DFT results

r2SCAN+rVV10 shifted to the HSE06 gap predicts that Cs3Re3S4I4 (Fm-3m) has a direct-transition absorption onset at α = 10 × 10⁴ cm⁻¹ of 3.66 eV, a direct-transition absorption coefficient α(589 nm) of 0.00 per μm and an ideal solar cell efficiency η (thickness L = 0.5 μm, direct absorption) of 1.7 %.

DFT (r2SCAN) predicts that VNi5In (P4/mmm) has a 3d-projected local density of states at the Fermi level per eV per vanadium atom of 0.91, a 3d-projected local density of states at the Fermi level per eV per nickel atom of 0.19, a 5s-projected local density of states at the Fermi level per eV per indium atom of 0.053 and a 5p-projected local density of states at the Fermi level per eV per indium atom of 0.14.

DFT (r2SCAN) gives La2TiIr4Ge3 (P-4m2) a bulk modulus B0 of 159 GPa.

DFT (r2SCAN) gives Mo5P4 (I4/m) a 4d-projected local density of states at the Fermi level per eV per molybdenum atom of 0.54 and a 3p-projected local density of states at the Fermi level per eV per phosphorus atom of 0.087.

DFT (r2SCAN) predicts that BaMg13 (Fm-3c) has a CIELAB lightness L* of 92, a CIELAB a* of 1, a color parameter b* of -1 and a chroma C* of 1.

r2SCAN+rVV10 predicts that NaZnGaBr4 (P21/m) has a volume of 28.3 A^3/atom.

DFT (r2SCAN) gives Ca2AgIn (Fm-3m) an interband contribution to ε2 at 0.5 eV of 71, an interband contribution to ε2 at 0.75 eV of 23, an interband contribution to ε2 at 1 eV of 8.4, an interband contribution to ε2 at 1.25 eV of 5.0, an interband contribution to ε2 at 1.5 eV of 4.0 and an interband contribution to ε2 at 2 eV of 4.3.

DFT (r2SCAN) predicts that Nb5AlAs2 (I4/mcm) has an elastic constant C11 of 353 GPa, an elastic constant C12 of 122 GPa, an elastic constant C13 of 113 GPa, an elastic constant C33 of 287 GPa, an elastic constant C44 of 92.1 GPa and an elastic constant C66 of 119 GPa.

DFT (r2SCAN) predicts that LuFeH5 (Cmcm) has a volume of 7.3 A^3/atom.

r2SCAN+rVV10 gives Ba2NpS6 (P4_2/nmc) a conduction-band effective mass parallel to the ab plane of 2.3 m₀.

DFT (r2SCAN) gives Zr3NiRhPtAl3 (P-6) an unsigned quadrupole coupling constant (QCC) of Ni of 13.3 MHz, a highest zero-field quadrupole resonance frequency of the Ni nuclei of 6.64 MHz, a Vzz(Rh) of 20.1 ×10²¹ V/m², a ηQ(Rh) of 0.00, a Vzz(Al) of 0.91 ×10²¹ V/m² and a ηQ(Al) of 0.82.

r2SCAN shifted to the HSE06 gap gives ZnAuF6 (R-3) a calculated offset of the absorption onset above the band gap of 0.25 eV, a direct-transition absorption onset at α = 10 × 10⁴ cm⁻¹ of 2.49 eV, a direct-transition absorption coefficient α(589 nm) of 0.00 per μm and an ideal solar cell efficiency η (thickness L = 0.5 μm, direct absorption) of 12.0 %.

DFT (r2SCAN) predicts that Zr6FeGe2 (P-62m) has a bulk resistivity times mean free path along the axis where the product is largest of 29.7 ×10⁻¹⁶ Ω m² and a transport spin polarisation of 31 %.

DFT (r2SCAN) gives La3Ga2Sn2 (Immm) a plasma frequency of 2.08 eV, a r.m.s. Fermi speed of 3.06 ×10⁵ m/s, an electrical resistivity times electron MFP of 39.5 ×10⁻¹⁶ Ω m², a lowest free-carrier plasma energy of 1.05 eV, an ωp,max of 3.14 eV and a ρλ product along the best axis of 18.7 ×10⁻¹⁶ Ω m².

DFT (r2SCAN) gives Y5Au2In (I4/mcm) a nearest-neighbour Y–Au distance of 3.00 angstrom and a nearest-neighbour Y–In distance of 3.32 angstrom.

DFT (r2SCAN) predicts that Ca2Au3Ga4Ge (P-4m2) has a volume of 20.1 A^3/atom.